DFT results

Q: What does r²SCAN+rVV10 give for orthorhombic LuRhC2 (space group Amm2)?
A: The density is 9.99 g/cm³, the energy relative to the most stable decomposition products is 114 meV/atom, the E_coh per atom is 6.85 eV atom⁻¹ and the D(EF) is 0.19 per eV per atom.

Q: What does r²SCAN give for hexagonal SrYS2 (space group P6_3/mmc)?
A: The density is 4.17 g/cm³, the energy relative to the most stable decomposition products is 79 meV/atom and the D(EF) is 0.28 per eV per atom.

Q: What does r²SCAN give for trigonal Zn8BN (space group P3m1)?
A: The density is 6.27 g/cm³, the energy relative to the most stable decomposition products is 40 meV/atom, the E_coh per atom is 2.51 eV atom⁻¹ and the D(EF) is 0.17 per eV per atom.

Task: estimate the r²SCAN+rVV10 result for NaTlO (space group Cm).
Answer: density 7.13 g/cm³, energy relative to the most stable decomposition products 7 meV/atom and E_coh per atom 3.20 eV atom⁻¹

Task: estimate the r²SCAN result for trigonal Li2ScP2 (space group P-3m1).
Answer: density 2.33 g/cm³, E_coh per atom 3.76 eV atom⁻¹ and D(EF) 0.358 per eV per atom

Task: estimate the r²SCAN+rVV10 result for orthorhombic Cs2HgTe2 (space group Ibam).
Answer: density 5.31 g/cm³ and E_coh per atom 2.42 eV atom⁻¹

Q: What does r²SCAN give for orthorhombic CaAg6P (space group Cmcm)?
A: The density is 8.06 g/cm³, the energy relative to the most stable decomposition products is 46 meV/atom, the E_coh per atom is 3.12 eV atom⁻¹ and the D(EF) is 0.19 per eV per atom.

Task: estimate the r²SCAN result for cubic NaCuSb (space group F-43m).
Answer: density 5.46 g/cm³, energy relative to the most stable decomposition products 161 meV/atom, E_coh per atom 2.65 eV atom⁻¹ and D(EF) 0.51 per eV per atom

Q: What does r²SCAN+rVV10 give for rhombohedral barium cyanamide (BaCN2) (space group R-3m)?
A: The density is 3.65 g/cm³, the energy relative to the most stable decomposition products is 41 meV/atom and the E_coh per atom is 5.83 eV atom⁻¹.
In the lab, BaCN2 (orthorhombic, Pn21a or Pnma) shows a density of 3.11 g/cm³ (single crystal, X-ray density, X-ray diffraction).

Task: estimate the r²SCAN result for cubic MnPd2Te (space group Fm-3m).
Answer: density 9.45 g/cm³, energy relative to the most stable decomposition products 182 meV/atom, E_coh per atom 3.72 eV atom⁻¹ and D(EF) 0.17 per eV per atom

Q: What does r²SCAN give for hexagonal Mg6IrAl2 (space group P-62m)?
A: The density is 3.79 g/cm³, the energy relative to the most stable decomposition products is 164 meV/atom, the E_coh per atom is 2.87 eV atom⁻¹ and the D(EF) is 0.30 per eV per atom.

Q: What does r²SCAN give for monoclinic MnScCrSe4 (space group P2/m)?
A: The density is 5.19 g/cm³, the energy relative to the most stable decomposition products is 106 meV/atom, the E_coh per atom is 4.16 eV atom⁻¹ and the D(EF) is 0.14 per eV per atom.

Q: What does r²SCAN give for trigonal PtAg4AlO2 (space group P-3m1)?
A: The density is 10.34 g/cm³, the energy relative to the most stable decomposition products is 21 meV/atom, the E_coh per atom is 4.40 eV atom⁻¹ and the D(EF) is 0.19 per eV per atom.

Q: What does r²SCAN give for CaO (space group F-43m)?
A: The density is 2.63 g/cm³ and the E_coh per atom is 5.43 eV atom⁻¹.
When CaO (Fm-3m) is measured, the cohesive energy is 254.7 kcal/mol (experimental atomization energy per formula unit). When CaO (halite, Fm-3m) is measured, the density is 3.35 g/cm³ (calculated from molar volume).

Q: What does r²SCAN+rVV10 give for Cu2CdSiSe4 (space group Pmn21)?
A: The density is 5.48 g/cm³, the energy relative to the most stable decomposition products is -1 meV/atom and the E_coh per atom is 3.61 eV atom⁻¹.

Q: What does r²SCAN give for trigonal Na2Tl (space group P-3m1)?
A: The density is 4.42 g/cm³, the E_coh per atom is 1.46 eV atom⁻¹ and the D(EF) is 0.47 per eV per atom.

Task: estimate the r²SCAN result for monoclinic Cs2K2Ta4S11 (space group C2).
Answer: density 4.25 g/cm³ and E_coh per atom 4.92 eV atom⁻¹

Task: estimate the PBEsol result for orthorhombic Mo2ReAl2Si4 (space group C222).
Answer: density 7.42 g/cm³ and D(EF) 0.27 per eV per atom

Task: estimate the r²SCAN result for monoclinic AlBr2O4(ClO2) (space group C2).
Answer: density 2.95 g/cm³ and E_coh per atom 2.96 eV atom⁻¹

Q: What does r²SCAN give for trigonal BiPo (space group P-3m1)?
A: The density is 9.23 g/cm³, the energy relative to the most stable decomposition products is 4 meV/atom, the E_coh per atom is 2.37 eV atom⁻¹ and the D(EF) is 0.03 per eV per atom.

Q: What does r²SCAN+rVV10 give for Pb2SbCl (space group P63/mmc)?
A: The density is 7.55 g/cm³, the energy relative to the most stable decomposition products is 26 meV/atom, the E_coh per atom is 3.13 eV atom⁻¹ and the D(EF) is 0.02 per eV per atom.

Q: What does r²SCAN give for trigonal IrPtSnSb (space group P3m1)?
A: The density is 13.06 g/cm³, the energy relative to the most stable decomposition products is 62 meV/atom, the E_coh per atom is 5.06 eV atom⁻¹ and the D(EF) is 0.38 per eV per atom.

Q: What does PBEsol give for Pt4CdInSi (space group P4/mmm)?
A: The density is 15.18 g/cm³ and the D(EF) is 0.25 per eV per atom.

Task: estimate the r²SCAN+rVV10 result for tetragonal KMn4SbSe3 (space group I4mm).
Answer: density 4.65 g/cm³, energy relative to the most stable decomposition products 84 meV/atom, E_coh per atom 3.62 eV atom⁻¹ and D(EF) 0.16 per eV per atom

Task: estimate the r²SCAN result for tetragonal RhTh2N2 (space group I4/mmm).
Answer: density 11.80 g/cm³, energy relative to the most stable decomposition products -13 meV/atom, E_coh per atom 6.94 eV atom⁻¹ and D(EF) 0.32 per eV per atom

Q: What does r²SCAN+D4 give for monoclinic antimony sulfochloride (SbSCl) (space group P2_1/m)?
A: The density is 3.69 g/cm³ and the energy relative to the most stable decomposition products is 67 meV/atom.

Task: estimate the r²SCAN+rVV10 result for KNa5H4F2 (space group C2/m).
Answer: density 1.90 g/cm³, energy relative to the most stable decomposition products 43 meV/atom and E_coh per atom 2.63 eV atom⁻¹

Task: estimate the r²SCAN result for monoclinic Bi(C2O4)F (space group C2/m).
Answer: density 4.79 g/cm³, energy relative to the most stable decomposition products 90 meV/atom and E_coh per atom 5.15 eV atom⁻¹

Q: What does PBEsol give for tetragonal LiCu3S (space group P4/nmm)?
A: The density is 5.96 g/cm³ and the D(EF) is 0.19 per eV per atom.

Q: What does r²SCAN give for trigonal Ba3SeS2 (space group P-3m1)?
A: The density is 4.48 g/cm³, the energy relative to the most stable decomposition products is 4 meV/atom and the E_coh per atom is 4.84 eV atom⁻¹.

Q: What does r²SCAN+D4 give for monoclinic LiCd2BrCl4 (space group Cm)?
A: The density is 3.91 g/cm³ and the energy relative to the most stable decomposition products is 25 meV/atom.

Task: estimate the r²SCAN+rVV10 result for SnVS2 (space group P-6m2).
Answer: density 5.05 g/cm³, energy relative to the most stable decomposition products 77 meV/atom, E_coh per atom 4.51 eV atom⁻¹ and D(EF) 0.30 per eV per atom